[DFT-PBEsol] BaSrZrSnO6 (space group #131) (remark: doubtful): directional harmonic mean hole mass ⟨1/mh*⟩⁻¹ = 1.157 m_0
[rev-vdW-DF2] ordered Sn0.25Ge0.75Se (space group #6): directional harmonic mean hole mass ⟨1/mh*⟩⁻¹ = 0.414 m_0
[PBE+D3(BJ)] NaAgCl2 (space group #166) (remark: doubtful): directional harmonic mean hole mass ⟨1/mh*⟩⁻¹ = 1.728 m_0
[MS2] ordered Ba0.5Ca0.5TiO3 (space group #99), +2% uniaxial strain along [110]: directional harmonic mean hole mass ⟨1/mh*⟩⁻¹ = 1.528 m_0
[LAK] In3AlN4 (space group Pm): directional harmonic mean hole mass ⟨1/mh*⟩⁻¹ = 0.364 m_0
[WC] ordered Ga0.75Al0.25P0.875As0.125 (space group #156): directional harmonic mean hole mass ⟨1/mh*⟩⁻¹ = 0.312 m_0
[DFT-PBE] YAlO3 (space group #155), -3% uniaxial strain along [0001] (remark: doubtful): directional harmonic mean hole mass ⟨1/mh*⟩⁻¹ = 1.748 m_0
[DFT (LDA)] BiScAl2O6 (space group #121), at 16 GPa: directional harmonic mean hole mass ⟨1/mh*⟩⁻¹ = 0.783 m_0
[DFT-PBEsol] GaVO4 (space group Cmmm): directional harmonic mean hole mass ⟨1/mh*⟩⁻¹ = 1.767 m_0
[DFT-PBEsol] alpha-WSnO4, +2.4% biaxial strain in the (010) plane (remark: doubtful): directional harmonic mean hole mass ⟨1/mh*⟩⁻¹ = 2.538 m_0
[DFT-r2SCAN] Lu2Si2O7 (space group #227), +1% uniaxial strain along [110], other dimensions held (remark: doubtful): directional harmonic mean hole mass ⟨1/mh*⟩⁻¹ = 1.349 m_0
[revPBE] beta-SnS, +2.4% uniaxial strain along [001]: directional harmonic mean hole mass ⟨1/mh*⟩⁻¹ = 0.138 m_0 [observed: unstrained SnS (orthorhombic, Pnma): hole mass = 0.95 m_e (density-of-states)]
[GLLB-SC] TiSi3O8 (space group P3), at 1.5 GPa (remark: doubtful): directional harmonic mean hole mass ⟨1/mh*⟩⁻¹ = 2.424 m_0
[GFN1-xTB (tight binding)] HfSi3C4 (space group #156) (remark: doubtful): directional harmonic mean hole mass ⟨1/mh*⟩⁻¹ = 2.367 m_0
[r2SCAN+D3(BJ)] ordered Mg0.125Zn0.875O (space group #6): directional harmonic mean hole mass ⟨1/mh*⟩⁻¹ = 0.662 m_0
[DFT-PBEsol] PbCdSSe (space group #156): directional harmonic mean hole mass ⟨1/mh*⟩⁻¹ = 0.485 m_0
[DFT-PBE] YInGa2O6 (space group Cm), -1.2% uniaxial strain along [100] (remark: doubtful): directional harmonic mean hole mass ⟨1/mh*⟩⁻¹ = 2.829 m_0
[DFT (LDA)] Al4B4N7P (space group #25): directional harmonic mean hole mass ⟨1/mh*⟩⁻¹ = 1.074 m_0
[DFT (LDA)] MoW3S8 (space group Imm2), -1% biaxial strain in the (010) plane: directional harmonic mean hole mass ⟨1/mh*⟩⁻¹ = 0.652 m_0, elastic strain energy = 3.431 meV/atom, average of the two in-plane principal stresses (tension taken as positive) = -3.319 GPa
[DFT-PBEsol] ordered Ge0.5Si0.5O2 (space group #5) (remark: doubtful): directional harmonic mean hole mass ⟨1/mh*⟩⁻¹ = 3.443 m_0
[DFT-PBEsol] T2-MgAl2C2 (space group #164), -1.2% biaxial strain in the (0001) plane: directional harmonic mean hole mass ⟨1/mh*⟩⁻¹ = 0.605 m_0, elastic strain energy = 4.354 meV/atom, average of the two in-plane principal stresses (tension taken as positive) = -5.176 GPa
[DFT (LDA)] TiSiO4 (space group #3), +2% biaxial strain in the (010) plane (remark: doubtful): directional harmonic mean hole mass ⟨1/mh*⟩⁻¹ = 1.954 m_0
[DFT-PBE] orthorhombic ZnGeN2 (space group #33), +1.5% shear strain between [001] and [010]: directional harmonic mean hole mass ⟨1/mh*⟩⁻¹ = 0.503 m_0
[DFT-PBE] ordered Mg0.5Cd0.25Zn0.25Te (space group #1): directional harmonic mean hole mass ⟨1/mh*⟩⁻¹ = 0.321 m_0, total energy with respect to the Pm configuration with 46% unlike-atom pairs = 0.295 meV/atom
[DFT-PBE] 10H-ZnS: directional harmonic mean hole mass ⟨1/mh*⟩⁻¹ = 0.397 m_0 [observed: ZnS (phase not stated): hole mass = 0.57 m_e (weighted average)]
[DFT-r2SCAN] NaCl-type CuBr: directional harmonic mean hole mass ⟨1/mh*⟩⁻¹ = 0.691 m_0 [observed: CuBr (F-43m): hole mass = 1.4 m_e (weighted average)]
[DFT (LDA)] cubic PbHfO3 (space group #221), at 6 GPa (remark: doubtful): directional harmonic mean hole mass ⟨1/mh*⟩⁻¹ = 0.460 m_0
[optB88-vdW] CdPbSe2 (space group P3m1) (remark: doubtful): directional harmonic mean hole mass ⟨1/mh*⟩⁻¹ = 0.612 m_0
[DFT-PBE] Cd2BeSeTe2 (space group #156): directional harmonic mean hole mass ⟨1/mh*⟩⁻¹ = 0.223 m_0, shear modulus (VRH average) = 17.75 GPa, VRH Young's modulus = 46.88 GPa, elastic stiffness coefficient c11 = 66.37 GPa, elastic stiffness coefficient c12 = 28.65 GPa
[DFT-r2SCAN] MgGeO3 (space group #8), +1% uniaxial strain along [100] (remark: doubtful): directional harmonic mean hole mass ⟨1/mh*⟩⁻¹ = 3.986 m_0
[r2SCAN+D3(BJ)] SiBr4 (space group #14): directional harmonic mean hole mass ⟨1/mh*⟩⁻¹ = 2.518 m_0
[r2SCAN+D4] high quartz (SiO2) (remark: doubtful): directional harmonic mean hole mass ⟨1/mh*⟩⁻¹ = 2.756 m_0